Computed values

We ran DD-PBE0 on HSE06 geometries on an yttrium–niobium defect pair (Y_Hf–Nb_Hf) in baddeleyite-type HfO2 (charge +1, spin 1/2, about C1 symmetry, nucleus: Hf with 7 O at 2.06 to 2.18 Å, 2.16 Å from the atom with the most spin) (remark: the isotropic part lacks core polarization) and found that its isotropic ¹⁷⁷Hf hyperfine coupling a is -16.9 MHz and its axial ¹⁷⁷Hf hyperfine coupling b (A∥ = a + 2b) is -0.66 MHz.